Within r²SCAN+rVV10, the 2D heterostructure Mo0.25W0.75Se2/PtSe2 is found to have an areal binding energy of 15.90 meV/Å^2, a d_interlayer of 3.495 angstrom and an interfacial dipole step ΔV of -0.064 eV. Within r²SCAN+rVV10, the 2D heterostructure SnS/ZrNBr is found to have an areal binding energy of 14.57 meV/Å^2, a d_interlayer of 3.504 angstrom and an interfacial dipole step ΔV of 0.094 eV. Within r²SCAN+rVV10, PbBi2Te4 on BiClTe is found to have an areal binding energy of 12.38 meV/Å^2, a d_interlayer of 3.631 angstrom and an interfacial dipole step ΔV of 0.01 eV. ZrNBr on WS2 was studied in r²SCAN+rVV10, where its areal binding energy equals 15.64 meV/Å^2, its d_interlayer equals 3.46 angstrom and its interfacial dipole step ΔV equals -0.066 eV.